DFT (r2SCAN) predicts that the Ta-Mn-In compound Ta3Mn8In [P3m1, #156] has a mean net atomic charge of Ta from Bader analysis of 0.66 e, a mean net atomic charge of Mn from Bader analysis of -0.24 e and a mean net atomic charge of In from Bader analysis of -0.02 e.

r2SCAN+rVV10 predicts that LuSeAt [Pmmn, #59] has a mean net atomic charge of Lu from Bader analysis of 1.89 e, a mean net atomic charge of Se from Bader analysis of -1.29 e and a mean net atomic charge of At from Bader analysis of -0.60 e.

DFT (r2SCAN) gives CsSi2P3 [C2/c, #15] a mean net atomic charge of Cs from Bader analysis of 0.78 e, a mean net atomic charge of Si from Bader analysis of 2.04 e and a mean net atomic charge of P from Bader analysis of -1.62 e.

r2SCAN+U predicts that the copper aluminum oxide CuAl2O4 [P1, #1] has a mean net atomic charge of Cu from Bader analysis of 1.22 e, a mean net atomic charge of Al from Bader analysis of 2.58 e and a mean net atomic charge of O from Bader analysis of -1.60 e.

DFT (r2SCAN) predicts that SrLa7Cu4Sn4O24 [Pm, #6] has a mean net atomic charge of Sr from Bader analysis of 1.62 e, a mean net atomic charge of La from Bader analysis of 2.16 e, a mean net atomic charge of Cu from Bader analysis of 1.21 e, a mean net atomic charge of Sn from Bader analysis of 2.55 e and a mean net atomic charge of O from Bader analysis of -1.33 e.

DFT (r2SCAN) gives the Ba-Cu-Ga-Al compound Ba2Cu6GaAl [R-3m, #166] a mean net atomic charge of Ba from Bader analysis of 1.23 e, a mean net atomic charge of Cu from Bader analysis of -0.59 e, a mean net atomic charge of Ga from Bader analysis of -0.28 e and a mean net atomic charge of Al from Bader analysis of 1.38 e.

DFT (r2SCAN) predicts that ZnP2S6 [C2/c, #15] has a mean net atomic charge of Zn from Bader analysis of 0.98 e, a mean net atomic charge of P from Bader analysis of 1.59 e and a mean net atomic charge of S from Bader analysis of -0.70 e.

DFT (r2SCAN) gives the Ni-Cu-Zn compound NiCu3Zn4 [P4/mmm, #123] a mean net atomic charge of Ni from Bader analysis of -0.25 e, a mean net atomic charge of Cu from Bader analysis of -0.15 e and a mean net atomic charge of Zn from Bader analysis of 0.18 e.

DFT (r2SCAN) predicts that the Ba-Mg-Ag-Sn compound BaMgAgSn2 [I-4m2, #119] has a mean net atomic charge of Ba from Bader analysis of 1.27 e, a mean net atomic charge of Mg from Bader analysis of 1.47 e, a mean net atomic charge of Ag from Bader analysis of -0.50 e and a mean net atomic charge of Sn from Bader analysis of -1.12 e.

DFT (r2SCAN) predicts that the calcium yttrium silver selenide CaYAgSe3 [C2/m, #12] has a mean net atomic charge of Ag from Bader analysis of 0.25 e, a mean net atomic charge of Ca from Bader analysis of 1.54 e, a mean net atomic charge of Y from Bader analysis of 1.96 e and a mean net atomic charge of Se from Bader analysis of -1.25 e.

r2SCAN+rVV10 predicts that the rubidium potassium cerium bromide RbKCeBr6 [P-31c, #163] has a mean net atomic charge of Rb from Bader analysis of 0.86 e, a mean net atomic charge of K from Bader analysis of 0.86 e, a mean net atomic charge of Ce from Bader analysis of 2.06 e and a mean net atomic charge of Br from Bader analysis of -0.63 e.

DFT (r2SCAN) predicts that the Sr-Mg-Ag-Au compound Sr2Mg4AgAu3 [P-4m2, #115] has a mean net atomic charge of Sr from Bader analysis of 1.40 e, a mean net atomic charge of Mg from Bader analysis of 1.43 e, a mean net atomic charge of Ag from Bader analysis of -1.31 e and a mean net atomic charge of Au from Bader analysis of -2.41 e.

DFT (r2SCAN) predicts that MgTi2O2(PO4)2 [P21/c, #14] has a mean net atomic charge of Mg from Bader analysis of 1.78 e, a mean net atomic charge of Ti from Bader analysis of 2.38 e, a mean net atomic charge of P from Bader analysis of 3.91 e and a mean net atomic charge of O from Bader analysis of -1.44 e.

r2SCAN+rVV10 predicts that RbYbSiS4 [P212121, #19] has a mean net atomic charge of Rb from Bader analysis of 0.85 e, a mean net atomic charge of Yb from Bader analysis of 1.88 e, a mean net atomic charge of Si from Bader analysis of 2.71 e and a mean net atomic charge of S from Bader analysis of -1.36 e.

DFT (r2SCAN) gives Rb2CaTa2O7 [I4/mmm] a mean net atomic charge of Rb from Bader analysis of 0.85 e, a mean net atomic charge of Ca from Bader analysis of 1.66 e, a mean net atomic charge of Ta from Bader analysis of 3.01 e and a mean net atomic charge of O from Bader analysis of -1.34 e.

DFT (r2SCAN) predicts that Cu2ZnSnSeS3 [P1] has a mean net atomic charge of Cu from Bader analysis of 0.51 e, a mean net atomic charge of Zn from Bader analysis of 0.91 e, a mean net atomic charge of Sn from Bader analysis of 1.45 e, a mean net atomic charge of Se from Bader analysis of -0.72 e and a mean net atomic charge of S from Bader analysis of -0.88 e.

DFT (r2SCAN) predicts that CaPt2Si2 [I4/mmm] has a mean net atomic charge of Ca from Bader analysis of 1.43 e, a mean net atomic charge of Pt from Bader analysis of -1.33 e and a mean net atomic charge of Si from Bader analysis of 0.61 e.

DFT (r2SCAN) predicts that the Mg-Hf-Zr compound MgHf2Zr [P4mm, #99] has a mean net atomic charge of Mg from Bader analysis of 1.17 e, a mean net atomic charge of Hf from Bader analysis of -0.31 e and a mean net atomic charge of Zr from Bader analysis of -0.51 e.

r2SCAN+rVV10 gives CsAgCu2S2 [C2/m] a mean net atomic charge of Cs from Bader analysis of 0.82 e, a mean net atomic charge of Ag from Bader analysis of 0.21 e, a mean net atomic charge of Cu from Bader analysis of 0.32 e and a mean net atomic charge of S from Bader analysis of -0.83 e.

DFT (r2SCAN) predicts that Ag2Zn2Ga3 [C2/m] has a mean net atomic charge of Ag from Bader analysis of -0.27 e, a mean net atomic charge of Zn from Bader analysis of 0.17 e and a mean net atomic charge of Ga from Bader analysis of 0.06 e.

r2SCAN+rVV10 gives Li2TiCl6 [R-3] a mean net atomic charge of Li from Bader analysis of 0.91 e, a mean net atomic charge of Ti from Bader analysis of 2.12 e and a mean net atomic charge of Cl from Bader analysis of -0.66 e.

DFT (r2SCAN) gives Ba2SrBi6Ta6O27 [Immm, #71] a mean net atomic charge of Ba from Bader analysis of 1.57 e, a mean net atomic charge of Sr from Bader analysis of 1.64 e, a mean net atomic charge of Bi from Bader analysis of 1.99 e, a mean net atomic charge of Ta from Bader analysis of 3.01 e and a mean net atomic charge of O from Bader analysis of -1.29 e.

r2SCAN+rVV10 gives UO2(O2)·4H2O [C2/c, #15] a mean net atomic charge of U from Bader analysis of 3.05 e, a mean net atomic charge of O from Bader analysis of -1.03 e and a mean net atomic charge of H from Bader analysis of 0.64 e.

DFT (r2SCAN) predicts that Li4CrPo3O12 [P2] has a mean net atomic charge of Li from Bader analysis of 0.91 e, a mean net atomic charge of Cr from Bader analysis of 2.09 e, a mean net atomic charge of Po from Bader analysis of 2.79 e and a mean net atomic charge of O from Bader analysis of -1.17 e.

DFT (r2SCAN) gives the La-Co-Cu compound La4CoCu [P21/m, #11] a mean net atomic charge of La from Bader analysis of 0.77 e, a mean net atomic charge of Co from Bader analysis of -1.66 e and a mean net atomic charge of Cu from Bader analysis of -1.43 e.

DFT (r2SCAN) gives the Ni-Rh-Cu-Al compound NiRh4CuAl2 [P4/mmm, #123] a mean net atomic charge of Ni from Bader analysis of 0.28 e, a mean net atomic charge of Rh from Bader analysis of -1.12 e, a mean net atomic charge of Cu from Bader analysis of 0.18 e and a mean net atomic charge of Al from Bader analysis of 2.01 e.

DFT (r2SCAN) gives K4PoO4 [P-1] a mean net atomic charge of K from Bader analysis of 0.82 e, a mean net atomic charge of Po from Bader analysis of 2.00 e and a mean net atomic charge of O from Bader analysis of -1.32 e.

r2SCAN+U+rVV10 predicts that Tl3Cu2Br2Cl5 [I4/mmm] has a mean net atomic charge of Tl from Bader analysis of 0.76 e, a mean net atomic charge of Cu from Bader analysis of 0.91 e, a mean net atomic charge of Br from Bader analysis of -0.54 e and a mean net atomic charge of Cl from Bader analysis of -0.60 e.

DFT (r2SCAN) gives YbPdGa [Pnma] a mean net atomic charge of Yb from Bader analysis of 1.39 e, a mean net atomic charge of Pd from Bader analysis of -1.25 e and a mean net atomic charge of Ga from Bader analysis of -0.13 e.

DFT (r2SCAN) predicts that beta′-AgZn [Pm-3m] has a mean net atomic charge of Ag from Bader analysis of -0.31 e and a mean net atomic charge of Zn from Bader analysis of 0.31 e.

r2SCAN+rVV10 predicts that the lead cadmium telluride PbCd4Te5 [Imm2, #44] has a mean net atomic charge of Pb from Bader analysis of 0.74 e, a mean net atomic charge of Cd from Bader analysis of 0.61 e and a mean net atomic charge of Te from Bader analysis of -0.64 e.

r2SCAN+rVV10 gives the rubidium cerium scandium selenide Rb3CeSc3Se8 [R-3m, #166] a mean net atomic charge of Rb from Bader analysis of 0.80 e, a mean net atomic charge of Ce from Bader analysis of 1.84 e, a mean net atomic charge of Sc from Bader analysis of 1.82 e and a mean net atomic charge of Se from Bader analysis of -1.21 e.